Task: estimate the DFT (r2SCAN) result for GdPd (space group Cmcm).
Answer: absorptive part of the interband relative permittivity at 0.5 eV 31, absorptive part of the interband relative permittivity at 0.75 eV 31, absorptive part of the interband relative permittivity at 1 eV 23, absorptive part of the interband relative permittivity at 1.25 eV 20, absorptive part of the interband relative permittivity at 1.5 eV 19 and absorptive part of the interband relative permittivity at 2 eV 16

Q: What does DFT (r2SCAN) give for V₃Cr₈Al (space group P3m1)?
A: The absorptive part of the interband relative permittivity at 0.5 eV is 86, the absorptive part of the interband relative permittivity at 0.75 eV is 59, the absorptive part of the interband relative permittivity at 1 eV is 56, the absorptive part of the interband relative permittivity at 1.25 eV is 44, the absorptive part of the interband relative permittivity at 1.5 eV is 44 and the absorptive part of the interband relative permittivity at 2 eV is 39.

Task: estimate the DFT (r2SCAN) result for SrCoGe3 (space group I4mm).
Answer: absorptive part of the interband relative permittivity at 0.5 eV 48, absorptive part of the interband relative permittivity at 0.75 eV 37, absorptive part of the interband relative permittivity at 1 eV 57, absorptive part of the interband relative permittivity at 1.25 eV 40, absorptive part of the interband relative permittivity at 1.5 eV 22 and absorptive part of the interband relative permittivity at 2 eV 17

Q: What does DFT (r2SCAN) give for Li₄Tl₃Sn (space group I4/mmm)?
A: The absorptive part of the interband relative permittivity at 0.5 eV is 163, the absorptive part of the interband relative permittivity at 0.75 eV is 147, the absorptive part of the interband relative permittivity at 1 eV is 38, the absorptive part of the interband relative permittivity at 1.25 eV is 22, the absorptive part of the interband relative permittivity at 1.5 eV is 14 and the absorptive part of the interband relative permittivity at 2 eV is 5.6.

Task: estimate the r2SCAN+rVV10 result for Ca₃Au₂Sb₂ (space group C2/m).
Answer: absorptive part of the interband relative permittivity at 0.5 eV 8.3, absorptive part of the interband relative permittivity at 0.75 eV 7.9, absorptive part of the interband relative permittivity at 1 eV 6.8, absorptive part of the interband relative permittivity at 1.25 eV 9.7, absorptive part of the interband relative permittivity at 1.5 eV 12 and absorptive part of the interband relative permittivity at 2 eV 10

Q: What does DFT (r2SCAN) give for SrPd2As2 (space group P4/mmm)?
A: The absorptive part of the interband relative permittivity at 3 eV is 6.5 and the absorptive part of the interband relative permittivity at 5 eV is 6.1.

Q: What does r2SCAN+rVV10 give for Sr₇Sb₃N₂ (space group I4/mmm)?
A: The absorptive part of the interband relative permittivity at 3 eV is 6.2 and the absorptive part of the interband relative permittivity at 5 eV is 6.9.

Task: estimate the DFT (r2SCAN) result for CrNi₅Sb (space group P4/mmm).
Answer: absorptive part of the interband relative permittivity at 0.5 eV 85, absorptive part of the interband relative permittivity at 0.75 eV 76, absorptive part of the interband relative permittivity at 1 eV 55, absorptive part of the interband relative permittivity at 1.25 eV 51, absorptive part of the interband relative permittivity at 1.5 eV 46 and absorptive part of the interband relative permittivity at 2 eV 27

Q: What does DFT (r2SCAN) give for Pd₇GaAs₂Te₂ (space group I4/mmm)?
A: The absorptive part of the interband relative permittivity at 3 eV is 9.3 and the absorptive part of the interband relative permittivity at 5 eV is 5.0.

Q: What does DFT (r2SCAN) give for NbPd₅Cu₂ (space group I4/mmm)?
A: The absorptive part of the interband relative permittivity at 0.5 eV is 45, the absorptive part of the interband relative permittivity at 0.75 eV is 23, the absorptive part of the interband relative permittivity at 1 eV is 38, the absorptive part of the interband relative permittivity at 1.25 eV is 59, the absorptive part of the interband relative permittivity at 1.5 eV is 53 and the absorptive part of the interband relative permittivity at 2 eV is 29.

Task: estimate the DFT (r2SCAN) result for Y₂Pt₃AgGe₄ (space group P-4m2).
Answer: absorptive part of the interband relative permittivity at 0.5 eV 42, absorptive part of the interband relative permittivity at 0.75 eV 28, absorptive part of the interband relative permittivity at 1 eV 23, absorptive part of the interband relative permittivity at 1.25 eV 22, absorptive part of the interband relative permittivity at 1.5 eV 17 and absorptive part of the interband relative permittivity at 2 eV 11

Task: estimate the DFT (r2SCAN) result for ordered Zr₀.₇₅Ti₀.₂₅N (space group R-3m).
Answer: absorptive part of the interband relative permittivity at 0.5 eV 55, absorptive part of the interband relative permittivity at 0.75 eV 14, absorptive part of the interband relative permittivity at 1 eV 6.0, absorptive part of the interband relative permittivity at 1.25 eV 3.5, absorptive part of the interband relative permittivity at 1.5 eV 2.4 and absorptive part of the interband relative permittivity at 2 eV 1.5

Q: What does r2SCAN+rVV10 give for BaCuMgTe₃ (space group Cmcm)?
A: The absorptive part of the interband relative permittivity at 0.5 eV is 24, the absorptive part of the interband relative permittivity at 0.75 eV is 13, the absorptive part of the interband relative permittivity at 1 eV is 6.9, the absorptive part of the interband relative permittivity at 1.25 eV is 5.3, the absorptive part of the interband relative permittivity at 1.5 eV is 2.5 and the absorptive part of the interband relative permittivity at 2 eV is 0.64.

Q: What does DFT (r2SCAN) give for Ba₄Zn₄N (space group I4/mmm)?
A: The absorptive part of the interband relative permittivity at 3 eV is 5.8 and the absorptive part of the interband relative permittivity at 5 eV is 4.5.

Q: What does DFT (r2SCAN) give for ScAg₃Au₁₂ (space group P4/mmm)?
A: The absorptive part of the interband relative permittivity at 0.5 eV is 142, the absorptive part of the interband relative permittivity at 0.75 eV is 49, the absorptive part of the interband relative permittivity at 1 eV is 36, the absorptive part of the interband relative permittivity at 1.25 eV is 24, the absorptive part of the interband relative permittivity at 1.5 eV is 17 and the absorptive part of the interband relative permittivity at 2 eV is 4.8.

Q: What does DFT (r2SCAN) give for ScPd₄Cu (space group Cmmm)?
A: The absorptive part of the interband relative permittivity at 0.5 eV is 52, the absorptive part of the interband relative permittivity at 0.75 eV is 41, the absorptive part of the interband relative permittivity at 1 eV is 29, the absorptive part of the interband relative permittivity at 1.25 eV is 25, the absorptive part of the interband relative permittivity at 1.5 eV is 25 and the absorptive part of the interband relative permittivity at 2 eV is 23.